Calculated properties

TiV2N3 in C2/m, (10-1) surface; r2SCAN; surface formation energy 1.47 J m⁻²
NdWN₃ in Pca2₁, (010) face; r2SCAN; surface formation energy 1.27 J m⁻²
LiHgGaS₃ in Cc, (110) face; r2SCAN; surface formation energy 0.42 J m⁻²
AcSnGe in Cmcm, (041) face; LDA; surface formation energy 0.76 J m⁻²